Simulation summary

AgSbTe (1 0 1) (space group C2/m) was studied in r2SCAN, where its work function equals 4.99 eV.
Zr₃Al₂O (1 1 0) (space group P4₁32) was studied in r2SCAN, where its work function equals 3.73 eV.
The (211) surface of Hf2CuGe2 (space group P4/mbm) was studied in r2SCAN, where its work function equals 4.11 eV.
Within r2SCAN, MgAg₃Sn (1 1 1) (space group Cmcm) is found to have a work function of 4.12 eV.
Within r2SCAN, the (001) surface of Mn4Al11 (space group P-1) is found to have a work function of 4.33 eV.
Within r2SCAN+rVV10, the (0001) surface of Ge2Te3 (space group R-3m) is found to have a work function of 5.00 eV.
Y₂B₄C (1 0 2) (space group Immm) was studied in r2SCAN, where its work function equals 3.07 eV.
CsCl-type OsAl (1 1 0) was studied in PBEsol, where its work function equals 4.98 eV.
Within r2SCAN, Cu₃AsS₄ (1 0 2) (space group I4̄2m) is found to have a work function of 5.54 eV.
Within r2SCAN, the (100) surface of Th3In2C (space group Cmmm) is found to have a work function of 3.09 eV.
Li₄MgAu (202̄1) (space group P6/mmm) was studied in r2SCAN, where its work function equals 2.93 eV.
Within r2SCAN, the (2 0 1) surface of cementite (triiron carbide) (space group Pnma) is found to have a work function of 4.37 eV.
Within r2SCAN+rVV10, the (21-30) surface of kotulskite (PdTe) (space group P63/mmc) is found to have a work function of 4.91 eV.
Within r2SCAN, Fe₂GeSi (1 1 0) (space group P4/mmm) (non-spin-polarized) is found to have a work function of 4.80 eV.
Ba₃Ir (101̄0) (space group P6₃/mcm) was studied in r2SCAN, where its work function equals 2.33 eV.
CaCu₆Ge₂ (101̄7) (space group R3̄m) was studied in r2SCAN, where its work function equals 4.03 eV.
Within r2SCAN, SmNbB₄ (1 3 1) (space group Cmmm) is found to have a work function of 3.73 eV.
SnSb₃ (022̄1) (space group R3̄m) was studied in r2SCAN+rVV10, where its work function equals 4.77 eV.
Nb₂Si (0 0 1) (space group I4/mcm) was studied in r2SCAN, where its work function equals 4.45 eV.
Within r2SCAN, the (111) surface of B2 ScIr (space group Pm-3m) is found to have a work function of 3.79 eV.
Within r2SCAN, Hf₃P (1 1 1) (space group P4₂/n) is found to have a work function of 3.74 eV.
V₃GeC₂ (101̄2) (space group P6₃/mmc) was studied in r2SCAN, where its work function equals 4.06 eV.
The (11-26) surface of Fe7Pt6 (space group R-3m) was studied in r2SCAN, where its work function equals 4.61 eV.
The (010) surface of MgNi2Sn2 (space group Pmmn) (no spin) was studied in r2SCAN, where its work function equals 4.27 eV.
Within r2SCAN, Ta₂Nb₃Mo₂ (112̄0) (space group R3̄m) is found to have a work function of 4.64 eV.
Y₃U₂Ru₄ (1 0 9) (space group I4/mmm) was studied in r2SCAN, where its work function equals 3.50 eV.
Within r2SCAN, VFe₄Co (2 1 0) (space group P4/mmm) is found to have a work function of 4.21 eV.
Within r2SCAN, Fe₂Be (1 0 0) (space group I4/mcm) is found to have a work function of 4.34 eV.
Within r2SCAN, Gd₅Te₇ (1 2 1̄) (space group P1̄) is found to have a work function of 3.77 eV.
Within r2SCAN, the (01-12) surface of corundum-type V2O3 (space group R-3c) is found to have a work function of 3.88 eV. When V2O3 (R-3c) is measured, the work function is 4.9 eV (photoemission spectroscopy).
Within r2SCAN, ThCr2Si2-type SmCo₂P₂ (1 0 3) is found to have a work function of 3.77 eV.
Within r2SCAN, Li₆Mg (213̄1) (space group R3̄) is found to have a work function of 3.35 eV.